First-principles data

compound; case; theory; remark; stress along the loading direction at 18% strain [GPa]; stress along the loading direction at 21% strain [GPa]; stress along the loading direction at 24% strain [GPa]; stress along the loading direction at 25.5% strain [GPa]
C inserted interstitially at a Σ3 symmetric tilt grain boundary in BCC Mo (boundary plane (111), tilt axis [1-10]); one carbon atom for every 0.17 nm² of grain boundary, elongated normal to it at 0 K with transverse dimensions constrained, 30-site bicrystal of least width 4.5 Å, boundaries separated by 14 Å, strain based on the clean bicrystal's length, positive values tensile; DFT-r2SCAN; a rearranged structure's, as it has already given way in part; 32.8; 35.2; 37.7; 38.6